DFT results

Within r²SCAN on HSE06 geometries, substitutional S complexed with a C interstitial in carbon [Fd3̄m] (charge +1, spin 1/2, about C1 symmetry, nucleus: C with 4 C at 1.51 to 1.56 Å, 2.26 Å from the atom with the most spin) (remark: in a test radical the isotropic part was over 25% off the all-electron value) is found to have an isotropic ¹³C hyperfine coupling a of 41.2 MHz and an axial ¹³C hyperfine coupling b (A∥ = a + 2b) of 3.74 MHz.